- Rb4Au2O (space group I4/mmm): r²SCAN shifted to the HSE06 gap ordinary index n_o at 589 nm (E ⊥ c) 1.99, index of refraction for c-polarized light (589 nm) 2.48
- NaCrP2S6 (space group P21/c): r²SCAN shifted to the HSE06 gap refractive index at 589 nm for light polarized at 7° to a 2.24, refractive index at 589 nm approximately along c* 2.61, refractive index for 589 nm light polarised parallel to the b-axis 2.71
- NaCdAlF6 (space group Pnma): r²SCAN shifted to the HSE06 gap refractive index at 589 nm for light polarized along a 1.43, refractive index for 589 nm light polarised parallel to the b-axis 1.43, index of refraction for c-polarized light (589 nm) 1.42
- C10H20Cl3NbO2 (space group P-1): r²SCAN+rVV10 shifted to the HSE06 gap refractive index at 589 nm for light polarized at 23° to a 1.73, refractive index at 589 nm at 11° to the c axis 1.79, n (λ = 589 nm, E at 28° to b) 1.80
- Li3Y2BiSe6 (space group C2/m): r²SCAN shifted to the HSE06 gap refractive index at 589 nm approximately along c* 2.83, refractive index for 589 nm light polarised parallel to the b-axis 2.97, refractive index at 589 nm for light polarized at 3° to a 2.97
- LaGa2Br5 (space group C2/c): r²SCAN+rVV10 shifted to the HSE06 gap refractive index at 589 nm at 36° to the c axis 2.17, refractive index for 589 nm light polarised parallel to the b-axis 2.20, refractive index at 589 nm for light polarized at 13° to a 2.29
- BiZnO2F (space group P4mm): r²SCAN shifted to the HSE06 gap + SOC ordinary index n_o at 589 nm (E ⊥ c) 2.15, index of refraction for c-polarized light (589 nm) 1.97
- La4V5Si4O22 (space group P-1): r²SCAN+U shifted to the HSE06 gap n (λ = 589 nm, E at 39° to b) 1.51, refractive index at 589 nm for light polarized at 17° to a 1.78, refractive index at 589 nm approximately along c* 2.01
- CuFeBr2Cl2 (space group P1): r²SCAN+U+rVV10 shifted to the HSE06 gap n (λ = 589 nm, E at 21° to b) 2.88, refractive index at 589 nm for light polarized at 18° to a 2.90, refractive index at 589 nm at 46° to the c axis 3.61
- Ba2BrCl3 (space group P-4m2): r²SCAN+rVV10 shifted to the HSE06 gap ordinary index n_o at 589 nm (E ⊥ c) 1.74, index of refraction for c-polarized light (589 nm) 1.75
- CsAg(SeO4)2 (space group C2/m): r²SCAN shifted to the HSE06 gap refractive index at 589 nm at 22° to the c axis 1.75, refractive index for 589 nm light polarised parallel to the b-axis 2.49, refractive index at 589 nm for light polarized at 47° to a 2.56
- Na3Ni2OsO6 (space group C2/m): r²SCAN+U shifted to the HSE06 gap refractive index at 589 nm normal to the ab plane 2.01, refractive index for 589 nm light polarised parallel to the b-axis 2.25, refractive index at 589 nm for light polarized along a 2.27